Calculations on a Si dangling bond (backed by three Si, a centre of the Pb family) near the interface of SiO<sub>2</sub> on Si(001), model 3 (0.9 Å into the Si from interface 1, total charge 0, reaction: Si-H + H′2 → Si-H′ + HH′) with RPBE (remark: one path at one site in one model; the same calculation in HSE06 missed its lab check) yield an energy of the reaction's starting structure, taking the isolated uncharged passivated site plus H<sub>2</sub> in vacuum as zero of 0.35 eV, a transition state (TS) energy with the non-interacting neutral passivated defect and H<sub>2</sub> gas molecule as the reference of 2.83 eV and a final-state energy minus the summed energies of the separate neutral passivated site and gas-phase H<sub>2</sub> molecule of 0.54 eV.